Computed values

SiH2I2* → SiHI2* + H* on NiSi(111) (Ni/Si-terminated) with 1.3 nm⁻² of preadsorbed N,N'-diisopropylacetamidinate, 1.54 nm² cell, iPr-amd: N,N'-diisopropylacetamidinate by r2SCAN+rVV10//rev-vdW-DF2 (remark: the same calculation in rev-vdW-DF2 missed its lab check on clean surfaces' barriers; the top lies below the separated reactants or products) -> reverse activation energy relative to the separately adsorbed products 1.34 eV
Ti3SiC2 (P63/mmc), Hf on Ti's site, the lowest of the inequivalent sites by optB86b-vdW on r2SCAN geometries (remark: not checked against measurements) -> solution energy of Hf relative to bulk Hf and bulk Ti 0.26 eV
grain boundary diffusion of Te along the Σ5 (310)[001] symmetric tilt grain boundary in fcc Rh by RPBE (remark: the same calculation in r2SCAN missed its lab check) -> E(substitutional Te) − E(most stable Te state there) 0.00 eV, excess energy of the Te_Rh–V_Rh defect complex over the most favorable Te state there 0.65 eV, relative energy of the Te interstitial or interstitialcy, referenced to the most stable Te state there 1.02 eV
aqueous-phase rupture of the Si–O linkage by the OH⁻ ion in a silylated oxide or low-permittivity film modeled as the cluster Si(CH2CH2CF3)(CH3)2-OSiH3, associative pathway, 3 additional explicit waters, etchant concentration 1 mol/L by ωB97M-V/C-PCM//B3LYP-D4 (remark: this method missed its lab check; the change with temperature is unreliable) -> log10 of the per-bond transition state theory rate in s⁻¹ at 80 °C in 1 M etchant 1.0
silanol-terminated SiO2 (α-cristobalite, (101) face) with 4.9 single ≡Si–OH sites per nm², C atom (in C4H11N2Sb; bonded to 2 H and N) of the adsorbed product of the step O-Sb(NMe2)2* + H → O-Sb(NMe2)(NMeCH2)* + H2 (earlier: Sb(NMe2)3 binds at O-H and loses NMe2 as HNMe2), θ = 0.61 nm⁻² by HSE06 ΔSCF on r2SCAN+rVV10 geometries (remark: its lab check passed, but had no case like this; the product may have lower forms; less sure, as electrons probably drifted into a level that the hole pulls down; about the mean of a spin-split line) -> C 1s BE (vs. E_vac of the adsorbate-free surface, one-point calibration to experiment) 290.15 eV
amorphous mixed oxide of indium, gallium and zinc in the atomic proportions 1:2:1, Ga atom (neighbours O at 1.80, 1.83 and 1.85 Å; H at 1.65 Å; nearest metal Ga at 2.84 Å; 1.65 Å from the defect) at an O vacancy holding one H (charge 0; as H on metal; the missing O was bonded to 2 Ga and 1 Zn; nearest metals Zn at 1.7 Å, Ga at 1.9 Å, Ga at 1.9 Å, Ga at 3.1 Å and Zn at 3.3 Å) by HSE06 on r2SCAN geometries (remark: not checked against measurements; a learned potential made the glass; it may ionize in a larger cell; this method's Ga and In couplings were 30 to 70% too small in two measured radicals; the isotropic part lacks core polarization; this form is never the stable one in HSE06) -> a_iso for ⁶⁹Ga 448 MHz, principal ⁶⁹Ga hyperfine coupling constant of smallest magnitude 422 MHz, ⁶⁹Ga HFC tensor principal value of intermediate magnitude 422 MHz, principal ⁶⁹Ga hyperfine coupling constant of largest magnitude 499 MHz
gaseous CoCp(CO)(SMe2)⁺, doublet, cation of: carbonyl(cyclopentadienyl)(dimethyl sulfide)cobalt by ωB97X-D3(BJ) -> E_ZPE 4.706 eV
reaction HfCp2(NH)* + H* → HfCp(NH)* + CpH* on Hf/N-terminated HfN(100) by rev-vdW-DF2 (remark: the saddle is only one stage's, and another may be higher; the barrier may be far too high, as the path may not begin at the reactant's lowest pose; DFT didn't follow the whole path) -> Hf-C bond length in the transition state (breaking bond) 2.43 Å, C–H distance in the transition state, forming bond 1.71 Å, imaginary frequency of the transition state (magnitude, rigid slab) 912 cm^-1, net Bader charge on the adsorbate in the activated complex -1.19 e, ZPE correction to the forward barrier -0.02 eV
the reaction Si3H8* → SiH3SiH2SiH2* + H* on Si-terminated Mo3Si(110) precovered with 7.4 Br per nm², 1.35 nm² cell by harmonic transition-state theory on RPBE//rev-vdW-DF2 (remark: it may split as it lands; the layer rearranges into a higher form than its reference, and a lower one may exist; only an estimate, as no saddle converged; the reactant is unbound in this method, so this means little) -> base-10 logarithm of the forward reaction rate constant in s⁻¹ at 200 °C -10.8, base-10 logarithm of the forward reaction rate constant in s⁻¹ at 300 °C -7.0, base-10 logarithm of the forward reaction rate constant in s⁻¹ at 400 °C -4.4
ZrO2(-111) (monoclinic, fluorinated surface, 18.0 F/nm²), ligand transfer F* + TiCl4 → Cl* + TiFCl3, which hands Cl to a top Zr atom (originally bonded to 5 F and 3 O; already with 2 Cl in place of as many F), cell area 1.33 nm² by RPBE//r2SCAN+rVV10 (remark: not checked against measurements; other bonds change too; the ligand ends on another atom; the starting surface has a lower form; the surface is metastable, as it has a lower form) -> net reaction energy including product desorption, relative to the separated reactants 0.48 eV
amorphous In-Ga-Zn oxide (In:Ga:Zn = 3:2:1), Ga atom (bonded to 4 O; 3.40 Å from the defect) at an O vacancy holding two H (charge +2; as one H on metal and a hydroxyl; the missing O was bonded to 2 In and 1 Ga; nearest metals In at 2.0 Å, In at 2.1 Å, Ga at 2.8 Å, Ga at 3.0 Å and Ga at 3.4 Å) by HSE06 on r2SCAN geometries (remark: such values missed their lab check; a learned potential made the glass) -> quadrupole interaction constant C_Q of the ⁷¹Ga nucleus 20.8 MHz
Ta(NMe2)5 adsorbed on bare GaN(10-10), coverage 0.55 × 10¹⁴ cm⁻², molecular state by RPBE-D3//r2SCAN+rVV10 (remark: not checked against measurements; at best metastable, as a reacted form is lower in r2SCAN+rVV10) -> E_slab+ads − E_slab − E_ads,free -1.90 eV
a-Al2O3 with OH coverage of 7.2 nm⁻², C atom (in C12H33N4Zr; bonded to 3 H and C; C-C 1.52 Å; one of 3 alike) of reacted Zr(NEtMe)4 (turned into C12H33N4Zr (with H from the slab, on O)), θ = 0.45 nm⁻² by PBEsol ΔSCF on r2SCAN+rVV10 geometries (remark: not checked against measurements; one small patch, and a learned potential made the glass; the surface is metastable, as it has a lower form; other products may be lower) -> C 1s BE shift relative to C bonded to 3 H and C in isolated gas-phase TEMAZ 0.13 eV
reduced-density amorphous InGaZnO4 (ρ = 4.75 g cm⁻³), O vacancy holding one H (charge 0; as H on metal; the missing O was bonded to 2 In and 1 Ga; nearest metals Ga at 1.8 Å, In at 2.3 Å, Zn at 2.9 Å, In at 3.0 Å and Ga at 3.1 Å) by DFT-r2SCAN (remark: not checked against measurements; a learned potential made the glass; this form is never the stable one in HSE06) -> standard deviation σ of the entire In, Ga and H hyperfine pattern in ESR 749.7 mT, standard deviation σ of the entire In, Ga and H hyperfine pattern in ESR after removing the nucleus with the largest contribution 24.6 mT, spin PR (fraction of the ~170-atom supercell) 0.019
amorphous In-Zn-O with In:Zn = 2:1, O atom (bonded to 4 In; 3.71 Å from the defect) at interstitial H (charge -1; as a hydroxyl; nearest metals Zn at 2.4 Å, Zn at 2.5 Å, In at 2.7 Å, In at 2.8 Å and In at 3.0 Å) by DFT-r2SCAN (remark: such values missed their lab check; a learned potential made the glass; metals trap two of the electrons, and in HSE06 such forms are almost never as stable as charge +1; includes a lasting rearrangement of the glass) -> ¹⁷O quadrupole coupling constant (C_Q) 2.41 MHz, EFG tensor asymmetry 0.87
clean Cu(100), ordered monolayer of the carboxylic acid C13H10O2 (R-COOH → RCOO* + ½ H2, R = biphenyl-4-yl) by BEEF-vdW on rev-vdW-DF2 geometries (remark: this kind of calculation missed its lab check) -> packing density with the lowest energy per molecule among 3.94, 4.51 and 5.26 3.94 molecules/nm²
bare Co(0001), surface Co atom (bonded to 9 Co, and to Ru of the adsorbate; level with the adsorbate-free surface's top heavy atom; one of 3 alike) beside intact adsorbed RuCp2, coverage 1.19 per nm² by PBEsol ΔSCF on r2SCAN+rVV10 geometries (remark: its lab check passed, but had no case like this; partly dissociated, with a bond stretched by over 18%; its calibration, in a metal, may not carry over; at best metastable, as a reacted form is lower; about the mean of a spin-split line) -> Co 2p3/2 binding energy (referenced to the Fermi level, calibrated to one measured line) 778.30 eV
CuI (F-43m), [100] tensile deformation with full transverse and shear relaxation by DFT-r2SCAN -> length of the most stretched Cu–I bond at 12.5% tensile strain 2.644 Å, length of the most stretched Cu–I bond at 15% tensile strain 2.656 Å, length of the most stretched Cu–I bond at 17.5% tensile strain 2.671 Å, length of the most stretched Cu–I bond at 20% tensile strain 2.685 Å, length of the most stretched Cu–I bond at 22.5% tensile strain 2.702 Å, length of the most stretched Cu–I bond at 25% tensile strain 2.720 Å
monoclinic Ga2O3, Cu_{Ga}, octahedral Ga site, neutral charge state with 2 unpaired electrons by HSE06 (partly with r2SCAN force constants) + T-matrix (remark: not checked against measurements; leaves out scattering by the defect's spin or reorientation) -> lowest resonance frequency in phonon scattering from the phase shifts, including broad resonances 5.1 THz
AlN (P63mc), Y replacing Al at a mixed edge–screw threading dislocation with an a+c Burgers vector, slip vector 1/3⟨11-23⟩, slip plane (1-100), line sense [0001], minimum-energy core found, single defect in a cell 10.0 Å long along the line by DFT-r2SCAN (remark: this method missed its lab check in Si; may not be converged with the cell's size) -> defect–dislocation binding energy at EF = EV + 0.9 eV, positive for attraction 2.66 eV, defect–dislocation binding energy at EF = EV + 3.58 eV, positive for attraction 3.11 eV
cubic Y2O3, nearest-neighbor Hf_{Y}–F_{O} pair, charge -1, spin 1/2, on the Y site with 6 O at a mean 2.28 Å, about C1 symmetry, nucleus: Y with 6 O at 2.24 to 2.38 Å, 3.71 Å from the atom with the most spin by DFT-HSE06 (remark: hardly checked against measurements for such a metal; the orbital term is left out, and may be large; the isotropic part lacks core polarization) -> ⁸⁹Y HFC principal value (smallest in magnitude) -17.9 MHz, ⁸⁹Y hyperfine A-tensor eigenvalue of second-largest magnitude -18.8 MHz, ⁸⁹Y HFC principal value (largest in magnitude) -27.1 MHz
reaction Co(cyclo[CCHCHCHCH])(CO)2* → Co(CO)2* + cyclo[CCHCHCHCH]* on Co/Si-terminated CoSi2(110) by r2SCAN+rVV10//rev-vdW-DF2 (remark: this method puts whole depositions too far uphill) -> reaction energy for separately adsorbed reactants and products 0.22 eV
aqueous conversion of [Ag(C2HO4)(H2O)2] (distorted T-shaped, singlet, ligand bound by 1 carboxyl O, protonated at carboxyl O) to [Ag(C2HO4)(H2O)] (linear, singlet, ligand bound by 1 carboxyl O, protonated at carboxyl O), balanced by liquid water; ligand, in any protonation state: oxalate by PBE0-D3(BJ)/SMD//B3LYP-D4 with no outer waters (remark: not checked against measurements) -> standard Gibbs energy change (ΔG°, 25 °C) -2.1 kJ mol⁻¹
ScAl (Pm-3m), Fe migration by the vacancy mechanism, on Sc's site, paired with a vacancy of Sc by RPBE on r2SCAN geometries (remark: not checked against measurements; may not be converged with the cell's size) -> solute–vacancy binding enthalpy at 0 K (positive when the pair is bound) 0.20 eV